Simulation summary

DSH gives RbAsBr4 (C2) a calculated band gap Eg of 4.41 eV. PBEsol predicts that Fe6InGaB (P-6) (NSP calculation) has a calculated band gap Eg of 0.00 eV.